Computed values

a collision-limit estimate on CCSD(T)//PBE0-D3(BJ) predicts that the gas-phase reaction SiHEt3 → SiHEt2 + Et (remark: not checked against measurements) has a log10(k∞,max/s⁻¹) at 200 °C of -19.5, a log10(k∞,max/s⁻¹) at 300 °C of -12.5 and a log10(k∞,max/s⁻¹) at 400 °C of -7.6. a collision-limit estimate on CCSD(T)//PBE0-D3(BJ) gives the gas-phase reaction BCl3(NHMe2) → BCl3 + HNMe2 (remark: not checked against measurements) a log10(k∞,max/s⁻¹) at 200 °C of 3.7, a log10(k∞,max/s⁻¹) at 300 °C of 6.3 and a log10(k∞,max/s⁻¹) at 400 °C of 8.1. a collision-limit estimate on ωB97M(2)//PBE0-D3(BJ) predicts that the gas-phase reaction Zr(NEtMe)(OMe)3 → Zr(NEtMe)(OMe)2 + OMe (remark: not checked against measurements) has a log10(k∞,max/s⁻¹) at 200 °C of -32.4, a log10(k∞,max/s⁻¹) at 300 °C of -23.3 and a log10(k∞,max/s⁻¹) at 400 °C of -16.9. a collision-limit estimate on r²SCAN-D4//PBE0-D3(BJ) predicts that the gas-phase reaction LaCp3(SMe2) → LaCp3 + Me2S (remark: not checked against measurements) has a log10(k∞,max/s⁻¹) at 200 °C of 10.7, a log10(k∞,max/s⁻¹) at 300 °C of 12.0 and a log10(k∞,max/s⁻¹) at 400 °C of 12.9. a collision-limit estimate on ωB97M(2)//PBE0-D3(BJ) gives the gas-phase reaction ZnMe(nBu) → ZnMe + nBu (remark: not checked against measurements) a log10(k∞,max/s⁻¹) at 200 °C of -14.0, a log10(k∞,max/s⁻¹) at 300 °C of -8.3 and a log10(k∞,max/s⁻¹) at 400 °C of -4.3. a collision-limit estimate on ωB97M(2)//PBE0-D3(BJ) predicts that the gas-phase reaction Si(NH2)2(NMe2)2 → Si(NH2)2(NMe2) + NMe2 (remark: not checked against measurements) has a log10(k∞,max/s⁻¹) at 200 °C of -25.4, a log10(k∞,max/s⁻¹) at 300 °C of -17.3 and a log10(k∞,max/s⁻¹) at 400 °C of -11.7. a collision-limit estimate on PBE0-D3(BJ) predicts that the gas-phase reaction GaCl2 → GaCl + Cl (remark: not checked against measurements) has a log10(k∞,max/s⁻¹) at 200 °C of -7.4, a log10(k∞,max/s⁻¹) at 300 °C of -3.5 and a log10(k∞,max/s⁻¹) at 400 °C of -0.7. a collision-limit estimate on ωB97M-V//PBE0-D3(BJ) gives the gas-phase reaction MoO2Cl2(thf) → MoO2Cl2 + THF (thf: tetrahydrofuran) (remark: not checked against measurements) a log10(k∞,max/s⁻¹) at 200 °C of 12.5. a collision-limit estimate on ωB97M-V//PBE0-D3(BJ) gives the gas-phase reaction ReCp(CO)2(PH3) → ReCp(CO)2 + PH3 (remark: not checked against measurements) a log10(k∞,max/s⁻¹) at 200 °C of -7.3, a log10(k∞,max/s⁻¹) at 300 °C of -2.9 and a log10(k∞,max/s⁻¹) at 400 °C of 0.2. a collision-limit estimate on CCSD(T)//PBE0-D3(BJ) predicts that the gas-phase reaction In(CH2tBu)Cl2 → InCl2 + CH2tBu (remark: not checked against measurements) has a log10(k∞,max/s⁻¹) at 200 °C of -8.9, a log10(k∞,max/s⁻¹) at 300 °C of -3.8 and a log10(k∞,max/s⁻¹) at 400 °C of -0.2. a collision-limit estimate on ωB97M(2)//PBE0-D3(BJ) gives the gas-phase reaction Zr(CH2tBu)(NMe2)3 → Zr(NMe2)3 + CH2tBu (remark: not checked against measurements) a log10(k∞,max/s⁻¹) at 200 °C of -12.6, a log10(k∞,max/s⁻¹) at 300 °C of -6.8 and a log10(k∞,max/s⁻¹) at 400 °C of -2.8. a collision-limit estimate on CCSD(T)//PBE0-D3(BJ) predicts that the gas-phase reaction GaFCl2 → GaCl2 + F (remark: not checked against measurements) has a log10(k∞,max/s⁻¹) at 200 °C of -39.1, a log10(k∞,max/s⁻¹) at 300 °C of -29.3 and a log10(k∞,max/s⁻¹) at 400 °C of -22.4. a collision-limit estimate on r²SCAN-D4//PBE0-D3(BJ) gives the gas-phase reaction ReH(CO)5 → ReH(CO)4 + CO (remark: not checked against measurements) a log10(k∞,max/s⁻¹) at 200 °C of -4.2, a log10(k∞,max/s⁻¹) at 300 °C of -0.2 and a log10(k∞,max/s⁻¹) at 400 °C of 2.7. a collision-limit estimate on PBE0-D3(BJ) predicts that the gas-phase reaction CoCp(CO)(py) → CoCp(py) + CO (py: pyridine) (remark: not checked against measurements; a ground state's spin is unsure) has a log10(k∞,max/s⁻¹) at 200 °C of 4.2, a log10(k∞,max/s⁻¹) at 300 °C of 6.5 and a log10(k∞,max/s⁻¹) at 400 °C of 8.1. a collision-limit estimate on ωB97M(2)//PBE0-D3(BJ) predicts that the gas-phase reaction Y(tBu)3 → Y(tBu)2 + tBu (remark: not checked against measurements) has a log10(k∞,max/s⁻¹) at 200 °C of -6.0, a log10(k∞,max/s⁻¹) at 300 °C of -1.4 and a log10(k∞,max/s⁻¹) at 400 °C of 1.9. a collision-limit estimate on ωB97M(2)//PBE0-D3(BJ) gives the gas-phase reaction Ga(NMe2)(OiPr)2 → Ga(NMe2)(OiPr) + OiPr (remark: not checked against measurements) a log10(k∞,max/s⁻¹) at 200 °C of -22.2, a log10(k∞,max/s⁻¹) at 300 °C of -14.8 and a log10(k∞,max/s⁻¹) at 400 °C of -9.6. a collision-limit estimate on PBE0-D3(BJ) predicts that the gas-phase reaction BiH2(nPr) → BiH2 + nPr (remark: not checked against measurements) has a log10(k∞,max/s⁻¹) at 200 °C of -1.9, a log10(k∞,max/s⁻¹) at 300 °C of 1.7 and a log10(k∞,max/s⁻¹) at 400 °C of 4.3. a collision-limit estimate on r²SCAN-D4//PBE0-D3(BJ) gives the gas-phase reaction TiF3Cl → TiF2Cl + F (remark: not checked against measurements) a log10(k∞,max/s⁻¹) at 200 °C of -45.5, a log10(k∞,max/s⁻¹) at 300 °C of -34.5 and a log10(k∞,max/s⁻¹) at 400 °C of -26.8. a collision-limit estimate on r²SCAN-D4//PBE0-D3(BJ) gives the gas-phase reaction SbCl2(OiPr) → SbCl2 + OiPr (remark: not checked against measurements) a log10(k∞,max/s⁻¹) at 200 °C of -12.9, a log10(k∞,max/s⁻¹) at 300 °C of -7.2 and a log10(k∞,max/s⁻¹) at 400 °C of -3.2. a collision-limit estimate on ωB97M(2)//PBE0-D3(BJ) gives the gas-phase reaction Zr(nPr)Cl3 → ZrCl3 + nPr (remark: not checked against measurements) a log10(k∞,max/s⁻¹) at 200 °C of -11.8, a log10(k∞,max/s⁻¹) at 300 °C of -6.4 and a log10(k∞,max/s⁻¹) at 400 °C of -2.6. a collision-limit estimate on ωB97M(2)//PBE0-D3(BJ) gives the gas-phase reaction TiCl3(OEt) → TiCl2(OEt) + Cl (remark: not checked against measurements) a log10(k∞,max/s⁻¹) at 200 °C of -26.0, a log10(k∞,max/s⁻¹) at 300 °C of -18.4 and a log10(k∞,max/s⁻¹) at 400 °C of -13.1. a collision-limit estimate on r²SCAN-D4//PBE0-D3(BJ) predicts that the gas-phase reaction Cu(dmae)2 → Cu(dmae) + dmae (dmae: 2-dimethylaminoethoxo) (remark: not checked against measurements) has a log10(k∞,max/s⁻¹) at 200 °C of -18.2, a log10(k∞,max/s⁻¹) at 300 °C of -11.3 and a log10(k∞,max/s⁻¹) at 400 °C of -6.4. a collision-limit estimate on ωB97M(2)//PBE0-D3(BJ) predicts that the gas-phase reaction MoO2Cl2(NMe3) → MoO2Cl2 + NMe3 (remark: not checked against measurements) has a log10(k∞,max/s⁻¹) at 200 °C of 8.9, a log10(k∞,max/s⁻¹) at 300 °C of 10.7 and a log10(k∞,max/s⁻¹) at 400 °C of 11.9. a collision-limit estimate on r²SCAN-D4//PBE0-D3(BJ) predicts that the gas-phase reaction AuMe(PH3) → AuMe + PH3 (remark: not checked against measurements) has a log10(k∞,max/s⁻¹) at 200 °C of 0.5, a log10(k∞,max/s⁻¹) at 300 °C of 3.4 and a log10(k∞,max/s⁻¹) at 400 °C of 5.4.